First-principles data

Ir3Cr (P63/mmc), no spin by r2SCAN meta-GGA -> volume 13.5 Å³ per atom
Fe2SbO6 (P42/mnm) by r2SCAN+U -> volume 10.8 Å³ per atom
PbBi2ZnTe5 (R3m) by r2SCAN+rVV10 -> volume 33.4 Å³ per atom
Na2GaAlC2 (P-4m2) by r2SCAN meta-GGA -> volume 13.4 Å³ per atom